Simulation summary

Calculations on calcium chromium phosphide (Ca2CrP3) (space group P-1) (-3% biaxial strain in the (001) plane, other dimensions held) with DFT-r2SCAN yield a density of states within about 0.4 eV of the Fermi level of 0.384 states/eV per atom, an energy relative to the unstrained cell of 14.64 meV/atom and a mean in-plane stress, positive in tension of -4.022 GPa.
With EV93, we obtain for Mg3Zn3Se4Te2 (space group P3m1) (on the lattice of Mg3Cd3Se4Te2) a hole mass (harmonic mean over directions) of 0.528 m_e.
Calculations on H8P2ClF (space group F-43m) with DFT-HSE06 yield a density of 1.528 g/cm³, a mean distance to the nearest neighbour of 1.531 Å, a lattice constant a of 8.148 Å and a mean distance from the P site to its 4 nearest neighbours of 1.414 Å.
With PBEsol+DMFT, we obtain for nickel platinum telluride (NiPtTe10) (space group C2/m) (+2% biaxial strain in the (001) plane) a computed band gap of 0.00 eV.
Calculations on Fe4MnGa5 intermetallic (space group P4/mmm) with DFT-PBEsol yield a net moment of 0.46 μB/atom.
Calculations on magnesium metagermanate ilmenite (+0.5% uniaxial strain along [0001]) with r²SCAN+rVV10 yield a mean electron mass of 0.35 m_e.
Calculations on iron cadmium silicide (Fe6CdSi) (space group R-3m) (spins ferromagnetic) with WC yield a density of states within about 0.2 eV of the Fermi level of 0.895 states/eV per atom, a spin polarisation near the Fermi level of -40.54 % and a largest spin moment on one atom of 2.374 μB.
With DFT-HSE06, we obtain for Zn3Al2S5Se (space group R3) (+1% biaxial strain in the (0001) plane) a computed band gap of 3.33 eV.
With DFT-HSE06, we obtain for magnesium gallium hafnium oxide (MgGa2HfO6) (space group R3) (-1.5% uniaxial strain along [0001]) a computed smallest direct gap of 5.585 eV, an energy relative to the unstrained cell of 1.869 meV/atom and a uniaxial stress, positive in tension of -3.626 GPa.
Calculations on TiGeO4 (space group C2/m) (C2/m order with 25% unlike pairs) with DFT-HSE06 yield a computed band gap of 4.40 eV.
Calculations on tungsten manganese gallium carbide (WMnGaC) (space group P-6m2) with DFT-PBEsol yield a volume of 12.0 Å³/atom.
Calculations on magnesium cadmium oxide (MgCd2O3) (space group P3m1) with PET-OMAD-S (machine-learned potential) yield a volume of 14.8 Å³/atom.
Calculations on lead cadmium beryllium selenide (Pb2Cd2BeSe5) (space group Cm) with MACE-MPA-0 (machine-learned potential) yield an energy of formation of -0.53 eV/atom.
With r²SCAN+rVV10, we obtain for cadmium lead magnesium oxide (CdPbMg2O4) (space group Pmm2) an onset of strong absorption (10 per μm) of 2.651 eV, a reflectance at 589 nm of 16.25 %, a refractive index at 589 nm of 2.351, an extinction coefficient at 589 nm of 0.014, a refractive index at 193 nm of 1.811 and an extinction coefficient at 193 nm of 1.067.
Calculations on YPd2Mg3 intermetallic (space group P6/mmm) (on the lattice of YNi2Mg3) with DFT-HSE06 yield a computed band gap of 0.00 eV.
Calculations on Ti8AgAuIn6 intermetallic (space group I4/mmm) with DFT-r2SCAN yield a volume of 18.4 Å³/atom.
With DFT-r2SCAN, we obtain for W3Co3Al2 intermetallic (space group R32) a density of states within about 0.2 eV of the Fermi level of 0.820 states/eV per atom.
With DFT-PBEsol, we obtain for CsKNb2O6 (space group Amm2) a mean electron mass of 0.62 m_e.
Calculations on Hg4S2SeTe (space group I-42m) with PET-MAD-S 1.6 (machine-learned potential) yield a bulk modulus of 48 GPa.
With DFT-r2SCAN, we obtain for Ta5Al2C3 (space group R-3m) a density of 12.09 g/cm³, a mean distance to the nearest neighbour of 2.320 Å, a lattice constant a of 3.086 Å, a lattice constant c of 49.72 Å and a mean distance from the Al site to its 12 nearest neighbours of 2.968 Å.
Calculations on V2MoFe intermetallic (space group Fm-3m) with MACE-MPA-0 (machine-learned potential) yield a volume of 13.2 Å³/atom.
Calculations on barium copper oxide (BaCu2O2) (space group I4_1/amd) (+3% biaxial strain in the (110) plane, other dimensions held) with DFT-HSE06 yield a computed smallest direct gap of 2.861 eV and a mean in-plane stress, positive in tension of 4.514 GPa.
With DFT-PBEsol, we obtain for lithium lanthanum niobium oxide (LiLa2NbO6) (space group P2_1/c) (+1% uniaxial strain along [001]) a mean electron mass of 2.07 m_e.
With WC, we obtain for MgYAu2 intermetallic (space group Amm2) (remark: doubtful: it relaxed to a cell whose proportions differ from the given one's by over 8%) a lowest optical phonon at the zone centre (negative if imaginary) of 67.48 cm⁻¹.